First-principles data

- N at the (11-23)[1-100] symmetric tilt grain boundary in hcp Ru, most stable interstitial site, one solute atom per 0.83 nm²: r²SCAN (remark: this method missed its lab check) segregation energy relative to an interstitial site in bulk Ru (negative = favorable segregation) -1.55 eV